surface formed when 18.8 O atoms per nm² are added to clean Ge(100) with p(2×2) dimer buckling, recoil ejection of GeO from the surface, kick along the outward normal to the entire GeO group with the ligands it shares with neighbours, 3 Ge–O and 1 O–Ge surface bonds, Ge 1.11 Å beneath the top atom, cell area 1.28 nm², 0 K
functional: DFT (r2SCAN)
remark: Bader's method divides the host's own bonds unreliably
Bader charge on the kicked Ge atom before the kick: 2.32 e
pre-recoil average Bader net charge of the germanium atoms bonded to it: 1.31 e